Simulation summary

Bi5ZnBa4 (space group No. 12) by hybrid DFT (HSE06) (remark: doubtful: the cell and its end members may not have kept one structure) → energy of mixing from Ba2Zn3 and Ba2Bi3 in the Immm structure -43.95 meV/atom